Simulation summary

GaAl2N3 (I-4m2), -1.5% uniaxial strain along [001] by DFT (r2SCAN) → strain averaged over the two transverse directions 0.530 %
W3Fe (No. 166) by DFT (r2SCAN) → net magnetization 0.00 μB/atom
AgIn3Sb2Te2 (No. 115), +1% biaxial strain in the (001) plane by hybrid DFT (HSE06) → calculated direct band gap 0.406 eV
iron(IV) fluoride (FeF4) (No. 65) by PBEsol+SOC (remark: not the ground state) → largest atomic spin magnetic moment 3.194 μB, maximum absolute local orbital moment 0.004 μB
Na2MgC2O6 (R-3) by PET-OMAD-S+D3(BJ) (machine-learned potential) → directionally averaged lattice thermal conductivity κL at room temperature 3.777 W/m-K, 300 K lattice thermal conductivity (LTC) transverse to the c axis 3.908 W/m-K, c-axis phonon thermal conductivity κph at room temperature 3.515 W/m-K, direction-averaged lattice contribution to the thermal conductivity at room temperature with every element isotopically pure 3.785 W/m-K
TiFeNiAl (F-43m), +4.5% biaxial strain in the (001) plane by mBEEF → net magnetization 0.25 μB/atom
V2MoRh (Fm-3m) by PBEsol+SOC → density of electronic states g(E) within roughly 0.2 eV on either side of the Fermi level 1.311 states/eV per atom
TaNbC2 (No. 59) by PET-OMAD-S (machine-learned potential) → formation energy per atom -0.66 eV atom⁻¹